Task: estimate the r2SCAN+rVV10 result for MgCp2 adsorbed on bare θ-TaN(0001), ending in Ta (associative (non-dissociative) adsorption at 1.12 nm⁻²) (remark: partly dissociated, with a bond stretched by over 18%; the surface is metastable, as it has a lower form; at best metastable, as a reacted form is lower in r2SCAN+rVV10).
Answer: length of the shortest adsorbate-to-surface Mg-Ta bond 2.91 angstrom, length of the shortest adsorbate-to-surface C-Ta bond 2.31 angstrom, length of the shortest adsorbate-to-surface H-Ta bond 1.98 angstrom, largest adsorption-induced change in Mg-C bond length 0.890 angstrom, largest adsorption-induced change in C-H bond length 0.114 angstrom and largest-magnitude change in C-C bond length on adsorption (signed) 0.078 angstrom